First-principles data

Formula & Symmetry & Case & Method & Result \\
\hline
NbW8 & I4/mmm & (100) surface, 19.0 Å film & WC & work function Φ 3.85 eV \\
CdHg2Zn2Se5 & R3m & (11-20) surface, 6.3 Å film & DFT-PBEsol & E$_{surf}$ 0.29 J/m2 \\
Ti$_2$Mo$_2$AlC$_3$ & P3m1 & - & DFT (r2SCAN) & density of electronic states g(E) within roughly 0.4 eV on either side of the Fermi level 0.392 states/eV per atom \\
TaW$_3$N$_4$ & Pmm2 & neutral missing nitrogen atom (site 3 of 4), 32-atom simulation cell & HSE03 & density of electronic states g(E) within roughly 0.4 eV on either side of the Fermi level 0.353 states/eV per atom \\
Ga$_7$Te$_{10}$ & R32 & - & AM05 & theoretical maximum bandgap in the neighbourhood of the Fermi energy 0.894 eV; theoretical energy gap between occupied and unoccupied states 0.894 eV \\
lutetium phosphate (LuPO$_4$) & I4$_1$/a & (001) facet, d$_{slab}$ = 8.2 Å & WC & valence band maximum below the vacuum level 7.17 eV \\
B1 scandium monoselenide & - & lithium-on-scandium substitution, substitution level 1/16 & DFT (r2SCAN) & substitution energy E$_{sub}$ -0.45 eV \\
NbMo$_4$SSe$_9$ & Cm & two-dimensional (2D) nanosheet, 2 monolayers & r2SCAN+D3(BJ) & density of electronic states g(E) within roughly 0.2 eV on either side of the Fermi level 0.353 states/eV per atom \\